Simulation summary

r2SCAN gives zinc mercury oxide (Zn2HgO3) [C2/m, no. 12] an atomic volume of 11.6 A^3/atom. PBEsol predicts that the Hf-Ti-Ga compound HfTi2Ga4 [Immm, no. 71] has a density of states within about 0.2 eV of the Fermi energy of 0.461 states/eV per atom. PBEsol gives the Co-Pt-Cu-Al compound CoPtCuAl5 [P4mm, no. 99] a formation enthalpy of -0.44 eV/atom. SevenNet-0 (machine-learned potential) predicts that bismuth vanadium chloride (BiVCl6) [R-3, no. 148] (-2% [0001] uniaxial strain) has a strain energy Es of 0.965 meV per atom and a uniaxial stress (tension positive) of -0.564 GPa. HSE06 gives the Mo-Pd compound Mo3Pd [Pm-3n, no. 223] an atomic volume of 15.1 A^3/atom. HSE06 predicts that CdZr3S [Cmcm] has an atomic volume of 20.8 A^3/atom. SG4 predicts that the Ba-Ag compound BaAg2 [P6/mmm, no. 191] has a C13 of 25.25 GPa, a C33 of 35.75 GPa, a C44 of 19.59 GPa, a ν (Hill average) of 0.304, a polycrystalline longitudinal elastic wave velocity vl of 2.929 km/s and a polycrystalline shear wave velocity of 1.554 km/s. HSE06+D3(BJ) gives C6H2F2N2O [P212121, no. 19] a calculated band gap of 3.22 eV. r2SCAN-L predicts that the W-Nb-Ni compound W2Nb3Ni [Pmmm, no. 47] has a density of states within about 0.2 eV of the Fermi energy of 0.876 states/eV per atom. HSE06 gives Pd6Au5Ag [P2/m] a calculated band gap of 0.00 eV. r2SCAN predicts that Cs3AsF6 [Fm-3m, no. 225] has a formation enthalpy of -2.66 eV/atom. MACE-MPA-0 (machine-learned potential) predicts that gadolinium titanium oxide (Gd3TiO) [P-4m2, no. 115] has a G_Hill of 35.89 GPa, a polycrystalline Young's modulus (Hill) of 92.22 GPa, a highest zone-center phonon frequency of the computed cell of 380.6 cm^-1, a ν (Hill average) of 0.285, a polycrystalline longitudinal elastic wave velocity vl of 3.890 km/s and a polycrystalline shear wave velocity of 2.134 km/s. HSE06 gives InGa4P2As3 [Imm2] (-1.5% biaxial strain in the (001) plane) a calculated band gap of 1.53 eV. HSE06 predicts that cadmium molybdenum fluoride (CdMoF6) [P63/mmc, no. 194] has a calculated band gap of 0.00 eV. r2SCAN gives Ga2In2GeO8 [C2/m, no. 12] (ε_biax = -3% in the (001) plane) a strain energy Es of 19.88 meV per atom and a mean in-plane normal stress in the tension-positive convention of -7.927 GPa. r2SCAN gives Lu2SnSe [R-3m] a volumetric mass density of 8.887 g/cm3, a mean NN distance of 2.943 Å, a lattice parameter a of 4.157 Å, a c-axis lattice parameter of 20.51 Å and a ⟨d⟩ from the Sn site to its 6 NNs of 2.954 Å. PBEsol predicts that manganese silver tin selenide (Mn2AgSnSe4) [I-42m, no. 121] has a formation enthalpy of -0.24 eV/atom. PBEsol gives the Fe-Pd compound Fe3Pd [Cmmm, no. 65] a μ_orb of the most magnetic element of 0.061 μ_B. HSE06 predicts that rhombohedral CuLaO3 has a calculated band gap of 0.00 eV. PET-OMat-S (machine-learned potential) predicts that the Mo-Mn-Fe-Ga compound MoMnFeGa [F-43m, no. 216] has a K0 of 231 GPa. SevenNet-l3i5 (machine-learned potential) gives hexagonal gadolinium oxide a formation enthalpy of -3.44 eV/atom. Experiment gives Gd2O3 (Ia-3) a formation enthalpy of -1818 kJ/mol. r2SCAN predicts that the Hf-Rh-Ni compound Hf5RhNi4 [P4/mmm, no. 123] has an atomic volume of 16.0 A^3/atom. HSE06 predicts that GaAlNa2SSe3 [P1, no. 1] has a formation enthalpy of -1.12 eV/atom. BEEF-vdW predicts that calcium selenide (Ca4Se3) [R-3m, no. 166] has a density of states within about 0.2 eV of the Fermi energy of 0.158 states/eV per atom.